At the DFT (PBE) level, cubic Tl₂WCl₆ in Fm3̄m shows an a-axis length of 10.07 angstrom. In the lab, it shows a = 9.87 Å (K2PtCl6 type). At the DFT (PBEsol) level, a Se_Br center in a sheet of AuBr (1 in 18) shows an a-axis length of 5.866 angstrom, a cell length b of 5.760 angstrom, a vertical distance between the top and bottom atoms of 4.225 angstrom, a mean distance between the dopant and its 2 nearest neighbours of 2.379 angstrom and a relative variation of the area per atom of 0.046 %. According to PBE+D3(BJ), a two-dimensional crystal of trigonal MgAl₂H₈ in P3̄m1 (3 layers) has a VBM depth below vacuum of 7.74 eV. According to DFT (PBEsol), a tetragonal LaBC(100) slab in I4mm (8.0 Å film) has a surface energy per unit area of 0.53 J/m^2. At the DFT (PBE) level, a TiSi2-type TiGe₂(001) slab (8.8 Å film) shows a surface energy per unit area of 1.52 J/m^2. According to DFT (PBEsol), Sn2GeSi in P3m1 has a wavenumber of the lowest-lying optical phonon at the Brillouin zone centre (negative if imaginary) of 36.41 1/cm. According to PET-OMat-S (machine-learned potential), CsRb3Ga4S8 in C2 has a Voigt–Reuss–Hill shear modulus of 6.36 GPa, an aggregate Young's modulus Y (VRH) of 16.51 GPa, a highest phonon frequency at q = 0 for the cell used in the calculation of 370.4 1/cm, an excess enthalpy over a mechanical mixture of C2/c CsGaS₂ and C2/c RbGaS₂ of 2.286 meV/atom, a Poisson's ratio (Voigt–Reuss–Hill average) of 0.298 and a polycrystalline longitudinal sound velocity of 2.677 km/s. According to r2SCAN meta-GGA, a Ga_Si center (site 2 of 3) in monoclinic Pt₂Pd₂GeSi₃ in Pm (8.33% Ga) has an a-axis length of 5.639 angstrom, a cell length b of 3.568 angstrom, a c-axis lattice parameter of 6.091 angstrom, a mean distance between the dopant and its 8 nearest neighbours of 2.669 angstrom and a ΔV_atom/V_atom of 0.242 %. At the DFT (PBEsol) level, a baddeleyite-type HfO₂(001) slab (7.8 Å film) shows a separation of the film's two opposite outermost atomic planes of 7.175 angstrom. According to DFT-LDA, α-PbO has an effective mass of electrons of 0.32 mₑ. At the DFT-LDA level, a two-dimensional crystal of orthorhombic WMoTe₄ in Pmn2₁ (4 layers) shows a WF of 3.98 eV. At the HSEsol level, InGaAs2 in P3m1 shows a computed E_LUMO − E_HOMO of 0.188 eV.